{"formula": "gray As", "sg": "R-3m, rhombohedral", "case": "2 GPa, relaxed from R-3m", "xc": "PBE+D3(BJ)", "relative enthalpy ΔH vs. the Cmce polymorph [meV per atom]": -55.60}